In-Ga-Zn oxide (amorphous, 5:1:3 metal atomic ratio), O atom (bonded to 4 In; 2.67 Å from the defect) at interstitial H (charge +1; as a hydroxyl; nearest metals Zn at 2.6 Å, In at 2.6 Å, In at 2.7 Å, In at 2.7 Å and In at 2.8 Å) by r²SCAN (remark: such values missed their lab check; a learned potential made the glass) → ¹⁷O quadrupole coupling C_Q (eQV_zz/h) -1.24 MHz, asymmetry parameter η of the electric field gradient tensor 0.81
amorphous In-Ga-Zn oxide (In:Ga:Zn = 1:4:1), O atom (bonded to 2 Ga and 1 Zn; 2.81 Å from the defect) at interstitial H (charge +1; as a hydroxyl; nearest metals Ga at 2.3 Å, Ga at 2.4 Å, Ga at 2.7 Å, Ga at 3.0 Å and Ga at 3.0 Å) by r²SCAN (remark: such values missed their lab check; a learned potential made the glass) → ¹⁷O quadrupole coupling C_Q (eQV_zz/h) 3.92 MHz, asymmetry parameter η of the electric field gradient tensor 0.55
In-Ga-O in the amorphous phase (In:Ga at. ratio 1:2), O atom (bonded to 3 In and 1 Ga at 1.86 to 2.34 Å), quenched sample no. 7, free of defects by r²SCAN (remark: such values missed their lab check; a learned potential made the glass) → ¹⁷O quadrupole coupling C_Q (eQV_zz/h) -2.42 MHz, asymmetry parameter η of the electric field gradient tensor 0.64
amorphous In-Ga-Zn oxide (In:Ga:Zn = 2:1:3), O atom (bonded to 4 In; 3.80 Å from the defect) at an O vacancy holding two H (charge 0; as two H on metals; the missing O was bonded to 3 In and 1 Zn; nearest metals In at 2.0 Å, Zn at 2.3 Å, In at 2.5 Å, In at 2.5 Å and Zn at 2.6 Å) by r²SCAN (remark: such values missed their lab check; a learned potential made the glass) → ¹⁷O quadrupole coupling C_Q (eQV_zz/h) -2.59 MHz, asymmetry parameter η of the electric field gradient tensor 0.43
In-Ga-O in the amorphous phase (In:Ga at. ratio 1:1), O atom (bonded to 1 In and 2 Ga; 3.63 Å from the defect) at interstitial H (charge +1; as a hydroxyl; nearest metals Ga at 2.4 Å, Ga at 2.7 Å, In at 2.8 Å, In at 2.8 Å and In at 2.8 Å) by LAK on r²SCAN geometries (remark: such values missed their lab check; a learned potential made the glass) → ¹⁷O quadrupole coupling C_Q (eQV_zz/h) 3.77 MHz
amorphous In-Ga oxide (In:Ga = 1:5), O atom (bonded to 1 In and 2 Ga; 2.64 Å from the defect) at an O vacancy with one H 3.2 Å away (charge -1; as H on metal; the missing O was bonded to 3 Ga; the metals nearest to the vacant site are Ga at 1.6 Å, In at 1.8 Å, Ga at 2.1 Å, Ga at 3.1 Å and Ga at 3.4 Å) by r²SCAN (remark: such values missed their lab check; a learned potential made the glass; metals trap two of the electrons, and in HSE06 such forms are almost never as stable as charge +1; the sign means little, as η is near 1) → ¹⁷O quadrupole coupling C_Q (eQV_zz/h) -5.37 MHz, asymmetry parameter η of the electric field gradient tensor 0.94
In2O3 in the amorphous phase, O atom (bonded to 3 In; to 4 In without the defect; 2.66 Å from the defect) at an O vacancy (charge +2; the missing O was bonded to 3 In; nearest metals In at 2.3 Å, In at 2.3 Å, In at 2.6 Å, In at 3.0 Å and In at 3.5 Å) by LAK on r²SCAN geometries (remark: such values missed their lab check; a learned potential made the glass; includes a lasting rearrangement of the glass) → ¹⁷O quadrupole coupling C_Q (eQV_zz/h) 5.06 MHz
In-Zn-O in the amorphous phase (In:Zn at. ratio 2:1), O atom (bonded to 4 In and 1 Zn; 3.38 Å from the defect) at interstitial H (charge +1; as a hydroxyl; nearest metals Zn at 2.4 Å, Zn at 2.5 Å, In at 2.6 Å, Zn at 2.6 Å and Zn at 3.0 Å) by LAK on r²SCAN geometries (remark: such values missed their lab check; a learned potential made the glass; the sign means little, as η is near 1) → ¹⁷O quadrupole coupling C_Q (eQV_zz/h) -1.00 MHz
In-Zn-O in the amorphous phase (In:Zn at. ratio 1:5), O atom (bonded to 4 Zn; 3.76 Å from the defect) at interstitial H (charge -1; as a hydroxyl; nearest metals Zn at 2.4 Å, Zn at 2.4 Å, Zn at 2.4 Å, Zn at 2.6 Å and Zn at 2.7 Å) by HSE06 on r²SCAN geometries (remark: such values missed their lab check; a learned potential made the glass; metals trap two of the electrons, and in HSE06 such forms are almost never as stable as charge +1; includes a lasting rearrangement of the glass) → ¹⁷O quadrupole coupling C_Q (eQV_zz/h) -1.63 MHz
Ga-Zn-O in the amorphous phase (Ga:Zn at. ratio 1:2), O atom (bonded to 3 Zn; 3.14 Å from the defect) at an O vacancy holding one H (charge +1; as H on metal; the missing O was bonded to 1 Ga and 3 Zn; nearest metals Zn at 1.8 Å, Zn at 1.9 Å, Zn at 2.8 Å, Ga at 3.0 Å and Zn at 3.2 Å) by LAK on r²SCAN geometries (remark: such values missed their lab check; a learned potential made the glass; includes a lasting rearrangement of the glass; the sign means little, as η is near 1) → ¹⁷O quadrupole coupling C_Q (eQV_zz/h) -3.77 MHz
amorphous In-Ga-Zn oxide (In:Ga:Zn = 2:3:1), O atom (bonded to 4 In at 2.11 to 2.33 Å), defect-free, quenched sample 7 by r²SCAN (remark: such values missed their lab check; a learned potential made the glass) → ¹⁷O quadrupole coupling C_Q (eQV_zz/h) -1.65 MHz, asymmetry parameter η of the electric field gradient tensor 0.64
In-Ga-Zn oxide (amorphous, 10:1:1 metal atomic ratio), O atom (bonded to 3 In at 2.06 to 2.12 Å) (the lower in coupling of 2 such), quenched sample no. 6, free of defects by HSE06 on r²SCAN geometries (remark: such values missed their lab check; a learned potential made the glass) → ¹⁷O quadrupole coupling C_Q (eQV_zz/h) 4.73 MHz
In-Ga-Zn oxide (amorphous, 3:1:1 metal atomic ratio), O atom (bonded to 1 In and 3 Zn; 3.20 Å from the defect) at an O vacancy (charge 0; the missing O was bonded to 2 In and 2 Zn; nearest metals Zn at 1.6 Å, Zn at 1.8 Å, In at 1.8 Å, In at 2.5 Å and Zn at 3.7 Å) by HSE06 on r²SCAN geometries (remark: such values missed their lab check; a learned potential made the glass) → ¹⁷O quadrupole coupling C_Q (eQV_zz/h) -1.29 MHz
In-Ga-O in the amorphous phase (In:Ga at. ratio 3:1), O atom (bonded to 3 In and 1 Ga; 3.48 Å from the defect) at interstitial H (charge -1; as H on metal; nearest metals In at 1.8 Å, In at 1.9 Å, In at 2.9 Å, In at 3.2 Å and In at 3.3 Å) by HSE06 on r²SCAN geometries (remark: such values missed their lab check; a learned potential made the glass; usually not the lowest form at this charge) → ¹⁷O quadrupole coupling C_Q (eQV_zz/h) 1.57 MHz
amorphous In-Zn oxide (In:Zn = 1:2), O atom (bonded to 2 In and 2 Zn at 1.98 to 2.24 Å), defect-free, quenched sample 6 by r²SCAN (remark: such values missed their lab check; a learned potential made the glass) → ¹⁷O quadrupole coupling C_Q (eQV_zz/h) 2.42 MHz, asymmetry parameter η of the electric field gradient tensor 0.52
amorphous Ga2O3, O atom (bonded to 3 Ga; 3.43 Å from the defect) at an O vacancy (charge +2; the missing O was bonded to 3 Ga; nearest metals Ga at 1.8 Å, Ga at 2.5 Å, Ga at 2.5 Å, Ga at 2.5 Å and Ga at 3.1 Å) by r²SCAN (remark: such values missed their lab check; a learned potential made the glass; includes a lasting rearrangement of the glass) → ¹⁷O quadrupole coupling C_Q (eQV_zz/h) 6.24 MHz, asymmetry parameter η of the electric field gradient tensor 0.17
In-Ga-Zn oxide (amorphous, 4:2:3 metal atomic ratio), O atom (bonded to 1 In, 2 Ga and 1 Zn; 2.67 Å from the defect) at an O vacancy (charge 0; the missing O was bonded to 1 In, 1 Ga and 2 Zn; nearest metals Ga at 1.5 Å, Zn at 1.7 Å, Zn at 2.1 Å, In at 2.4 Å and Zn at 3.4 Å) by r²SCAN (remark: such values missed their lab check; a learned potential made the glass; the sign means little, as η is near 1) → ¹⁷O quadrupole coupling C_Q (eQV_zz/h) 4.05 MHz, asymmetry parameter η of the electric field gradient tensor 0.94
In-Ga-Zn oxide (amorphous, 1:2:1 metal atomic ratio), O atom (bonded to 2 In, 1 Ga and 1 Zn; 2.68 Å from the defect) at an O vacancy (charge 0; the missing O was bonded to 2 In and 1 Ga; nearest metals Zn at 1.5 Å, Ga at 1.8 Å, In at 2.2 Å, In at 2.4 Å and In at 3.7 Å) by r²SCAN (remark: such values missed their lab check; a learned potential made the glass; the sign means little, as η is near 1) → ¹⁷O quadrupole coupling C_Q (eQV_zz/h) -4.02 MHz, asymmetry parameter η of the electric field gradient tensor 0.92
In-Ga-Zn oxide (amorphous, 1:3:2 metal atomic ratio), O atom (bonded to 1 In, 1 Ga and 1 Zn; to 1 In and 2 Ga without the defect; 3.28 Å from the defect) at interstitial H (charge -1; as a hydroxyl; nearest metals Ga at 2.4 Å, Ga at 2.7 Å, Ga at 2.7 Å, Zn at 2.7 Å and Zn at 2.7 Å) by r²SCAN (remark: such values missed their lab check; a learned potential made the glass; metals trap two of the electrons, and in HSE06 such forms are almost never as stable as charge +1; includes a lasting rearrangement of the glass) → ¹⁷O quadrupole coupling C_Q (eQV_zz/h) 3.95 MHz, asymmetry parameter η of the electric field gradient tensor 0.39
amorphous Ga-Zn oxide (Ga:Zn = 1:1), O atom (bonded to 2 Ga and 1 Zn; 3.91 Å from the defect) at interstitial H (charge -1; as a hydroxyl; nearest metals Zn at 2.4 Å, Ga at 2.5 Å, Ga at 2.6 Å, Zn at 2.6 Å and Ga at 2.9 Å) by HSE06 on r²SCAN geometries (remark: such values missed their lab check; a learned potential made the glass; metals trap two of the electrons) → ¹⁷O quadrupole coupling C_Q (eQV_zz/h) 5.47 MHz
In-Ga-Zn oxide (amorphous, 4:1:1 metal atomic ratio), O atom (bonded to 3 In; 3.15 Å from the defect) at an O vacancy (charge +2; the missing O was bonded to 4 In; nearest metals In at 2.2 Å, In at 2.5 Å, In at 2.5 Å, In at 2.6 Å and In at 3.1 Å) by HSE06 on r²SCAN geometries (remark: such values missed their lab check; a learned potential made the glass) → ¹⁷O quadrupole coupling C_Q (eQV_zz/h) 4.37 MHz
melt-quenched amorphous InGaZnO4 (quench rate 270 K/ps), O atom (bonded to 1 In, 2 Ga and 1 Zn; to 1 In and 2 Ga without the defect; 3.91 Å from the defect) at an O vacancy with one H 3.5 Å away (charge -1; as H on metal; the missing O was bonded to 1 In and 3 Zn; the metals nearest to the vacant site are In at 1.6 Å, In at 1.8 Å, Zn at 2.0 Å, Zn at 3.6 Å and In at 3.9 Å) by r²SCAN (remark: such values missed their lab check; a learned potential made the glass; metals trap two of the electrons, and in HSE06 such forms are almost never as stable as charge +1; includes a lasting rearrangement of the glass) → ¹⁷O quadrupole coupling C_Q (eQV_zz/h) 3.24 MHz, asymmetry parameter η of the electric field gradient tensor 0.56
In-Ga-Zn oxide (amorphous, 3:1:2 metal atomic ratio), O atom (bonded to 1 In and 3 Zn; 3.23 Å from the defect) at an O vacancy with one H 4.0 Å away (charge -1; as H on metal; the missing O was bonded to 2 In and 2 Zn; the metals nearest to the vacant site are In at 1.3 Å, In at 1.7 Å, In at 2.8 Å, Zn at 3.8 Å and Ga at 3.8 Å) by r²SCAN (remark: such values missed their lab check; a learned potential made the glass; metals trap two of the electrons, and in HSE06 such forms are almost never as stable as charge +1) → ¹⁷O quadrupole coupling C_Q (eQV_zz/h) -2.54 MHz, asymmetry parameter η of the electric field gradient tensor 0.89
In-Ga-Zn oxide (amorphous, 5:1:6 metal atomic ratio), O atom (neighbours Ga at 1.84 Å (which has 4 O), Zn at 2.01 Å (4 O), In at 2.11 Å (5 O); 3.6 Å from the defect) at an O vacancy holding one H (charge -1; as H on metal; the missing O was bonded to 4 Zn; nearest metals Zn at 1.8 Å, Zn at 1.9 Å, Zn at 2.1 Å, Zn at 2.1 Å and Ga at 3.5 Å) by r²SCAN (remark: such values missed their lab check; a learned potential made the glass; it may ionize in a larger cell; metals trap two of the electrons, and in HSE06 such forms are almost never as stable as charge +1) → ¹⁷O quadrupole coupling C_Q (eQV_zz/h) 5.49 MHz, asymmetry parameter η of the electric field gradient tensor 0.42
amorphous In-Ga-Zn oxide (In:Ga:Zn = 1:1:4), O atom (neighbours Ga at 1.82 Å (which has 4 O), Zn at 1.90 Å (3 O), Zn at 1.95 Å (4 O); 3.13 Å from the defect) at an O vacancy (charge 0; the missing O was bonded to 3 Zn; nearest metals Zn at 1.6 Å, Zn at 1.7 Å, Zn at 2.1 Å, Zn at 3.0 Å and Zn at 3.0 Å) by r²SCAN (remark: such values missed their lab check; a learned potential made the glass; the sign means little, as η is near 1) → ¹⁷O quadrupole coupling C_Q (eQV_zz/h) -4.48 MHz, asymmetry parameter η of the electric field gradient tensor 0.94
Ga-Zn-O in the amorphous phase (Ga:Zn at. ratio 1:5), O atom (bonded to 1 Ga and 2 Zn at 1.79 to 1.90 Å), quenched sample no. 4, free of defects by HSE06 on r²SCAN geometries (remark: such values missed their lab check; a learned potential made the glass) → ¹⁷O quadrupole coupling C_Q (eQV_zz/h) 5.26 MHz
Ga-Zn-O in the amorphous phase (Ga:Zn at. ratio 2:1), O atom (bonded to 1 Ga and 2 Zn at 1.81 to 1.96 Å), quenched sample no. 5, free of defects by r²SCAN (remark: such values missed their lab check; a learned potential made the glass) → ¹⁷O quadrupole coupling C_Q (eQV_zz/h) 5.07 MHz, asymmetry parameter η of the electric field gradient tensor 0.76
amorphous In-Zn oxide (In:Zn = 1:3), O atom (bonded to 1 In and 3 Zn; 2.86 Å from the defect) at interstitial H (charge -1; as a hydroxyl; nearest metals Zn at 2.4 Å, Zn at 2.7 Å, Zn at 2.7 Å, In at 2.8 Å and In at 2.9 Å) by HSE06 on r²SCAN geometries (remark: such values missed their lab check; a learned potential made the glass; it may ionize in a larger cell; metals trap two of the electrons, and in HSE06 such forms are almost never as stable as charge +1; includes a lasting rearrangement of the glass) → ¹⁷O quadrupole coupling C_Q (eQV_zz/h) 1.95 MHz
In-Ga-Zn oxide (amorphous, 3:2:1 metal atomic ratio), O atom (bonded to 2 In and 1 Ga; 3.77 Å from the defect) at interstitial H (charge +1; as a hydroxyl; nearest metals Ga at 2.5 Å, In at 2.7 Å, Zn at 2.8 Å, Ga at 3.1 Å and In at 3.1 Å) by LAK on r²SCAN geometries (remark: such values missed their lab check; a learned potential made the glass; includes a lasting rearrangement of the glass) → ¹⁷O quadrupole coupling C_Q (eQV_zz/h) -3.49 MHz
In-Ga-Zn oxide (amorphous, 1:3:6 metal atomic ratio), O atom (bonded to 4 Zn; 2.74 Å from the defect) at interstitial H (charge -1; as H on metal; nearest metals Zn at 1.6 Å, Zn at 1.8 Å, Ga at 2.5 Å, Zn at 3.1 Å and Zn at 3.3 Å) by r²SCAN (remark: such values missed their lab check; a learned potential made the glass; usually not the lowest form at this charge; the sign means little, as η is near 1) → ¹⁷O quadrupole coupling C_Q (eQV_zz/h) -1.30 MHz, asymmetry parameter η of the electric field gradient tensor 0.92
In-Zn-O in the amorphous phase (In:Zn at. ratio 5:1), O atom (bonded to 4 In; 3.54 Å from the defect) at an O vacancy with one H 3.4 Å away (charge -1; as H on metal; the missing O was bonded to 3 In and 1 Zn; the metals nearest to the vacant site are In at 1.7 Å, In at 2.0 Å, In at 2.4 Å, In at 2.5 Å and Zn at 3.7 Å) by LAK on r²SCAN geometries (remark: such values missed their lab check; a learned potential made the glass; the structure isn't a minimum in HSE06; it may ionize in a larger cell; metals trap two of the electrons, and in HSE06 such forms are almost never as stable as charge +1) → ¹⁷O quadrupole coupling C_Q (eQV_zz/h) 2.99 MHz
In-Ga-Zn oxide (amorphous, 2:1:1 metal atomic ratio), O atom (bonded to 2 In and 2 Zn; to 2 In and 1 Zn without the defect; 2.66 Å from the defect) at an O vacancy with one H 3.4 Å away (charge -1; as H on metal; the missing O was bonded to 3 In and 1 Zn; the metals nearest to the vacant site are Ga at 1.6 Å, In at 1.7 Å, In at 2.4 Å, Zn at 3.0 Å and In at 3.6 Å) by r²SCAN (remark: such values missed their lab check; a learned potential made the glass; metals trap two of the electrons, and in HSE06 such forms are almost never as stable as charge +1) → ¹⁷O quadrupole coupling C_Q (eQV_zz/h) -2.99 MHz, asymmetry parameter η of the electric field gradient tensor 0.19